Calculated properties

* tetragonal Pd4TaMg3 (P4/mmm, #123), (110)-oriented surface, thickness t = 6.2 Å: DFT-r2SCAN density of states N(E) averaged over approximately EF ± 0.2 eV 0.476 states/eV per atom
* La2H5 (I41/amd), (110) surface, 3.9 Å film: DFT-HSE06 density of states N(E) averaged over approximately EF ± 0.2 eV 0.141 states/eV per atom
* tetragonal BiHfMg (P4/nmm, #129), (100)-oriented surface, thickness t = 6.5 Å: DFT-HSE06 density of states N(E) averaged over approximately EF ± 0.2 eV 0.370 states/eV per atom
* Sr4CaZn (P4/mmm): DFT-r2SCAN density of states N(E) averaged over approximately EF ± 0.2 eV 1.135 states/eV per atom, G_VRH 9.73 GPa, VRH-averaged elastic modulus E 24.29 GPa, C11 36.57 GPa, C12 1.33 GPa, C13 10.40 GPa